Simulation summary

Task: estimate the WC result for SiGeO4 in P63 (remark: doubtful: it includes the strain energy of another functional's geometry).
Answer: ΔH_mix relative to SiO₂ (P6322) and GeO₂ (P6322) 12.23 meV per atom